## Mg2In2Se5 (space group P-3m1), carriers: holes, per-atom: 0.1
PBEsol results
superconducting temperature with 0.1 holes per atom: 4.2 K
superconducting temperature by anisotropic theory with 0.1 holes per atom: 4.4 K
electron-phonon coupling λ with 0.1 holes per atom: 1.14
logarithmic mean energy of the phonons that couple with 0.1 holes per atom: 4.4 meV

## tetragonal Cu2BeSiTe4 (space group I-4, No. 82), carriers: holes, per-atom: 0.1
PBEsol results
superconducting temperature with 0.1 holes per atom: 0.0 K
superconducting temperature by anisotropic theory with 0.1 holes per atom: 0.0 K
electron-phonon coupling λ with 0.1 holes per atom: 0.29
logarithmic mean energy of the phonons that couple with 0.1 holes per atom: 11.9 meV

## BaAg2SnS4 (space group I222), carriers: holes, per-atom: 0.1
PBEsol results
superconducting temperature with 0.1 holes per atom: 1.8 K
superconducting temperature by anisotropic theory with 0.1 holes per atom: 2.3 K
electron-phonon coupling λ with 0.1 holes per atom: 0.67
logarithmic mean energy of the phonons that couple with 0.1 holes per atom: 5.9 meV

## cubic Mg3CdS4 (space group P-43m, No. 215), carriers: holes, per-atom: 0.1
PBEsol results
superconducting temperature with 0.1 holes per atom: 0.6 K
superconducting temperature by anisotropic theory with 0.1 holes per atom: 0.6 K
electron-phonon coupling λ with 0.1 holes per atom: 0.48
logarithmic mean energy of the phonons that couple with 0.1 holes per atom: 7.7 meV